{"formula": "CaYV2O6", "sg": "P21", "xc": "r2SCAN+U", "mean Bader effective charge Q_B of Ca [e]": 1.60, "mean Bader effective charge Q_B of Y [e]": 2.24, "mean Bader effective charge Q_B of V [e]": 2.07, "mean Bader effective charge Q_B of O [e]": -1.33}
{"formula": "Rb3SrCd2Br9", "sg": "P-3m1", "xc": "r2SCAN with spin–orbit coupling", "spin splitting of the valence band [meV]": 0.00, "VB spin-splitting coefficient α [eV Å]": 0.00, "conduction-band spin splitting [meV]": 0.00, "k-linear conduction-band spin-splitting coefficient [eV Å]": 0.00}